Within DFT-PBEsol, the Va_Al^× defect in PuAl3 intermetallic (space group Pm-3m) (32 atoms/cell) (remark: not the ground state) is found to have a N(E) within ~0.4 eV of E_F of 1.636 states/eV per atom, a spin polarisation near the Fermi level of 67.86 %, a total spin magnetic moment of the cell of 43.83 Bohr magnetons and a maximum spin magnetic moment on a single atom of 4.825 Bohr magnetons.
Within mBEEF, Hg6SeSTe4 (space group Cm) is found to have an atomic volume of 32.4 Å³/atom.
A (0001) slab of Mg3BN3 (magnesium boronitride) (space group P63/m) (6.7 Å thin film) was studied in DFT (r2SCAN), where its electron affinity χ equals 2.58 eV.
Within DFT (r2SCAN), La4Ce2CoSn2 intermetallic (space group Amm2) is found to have a total magnetic moment per atom of 0.34 Bohr magnetons per atom.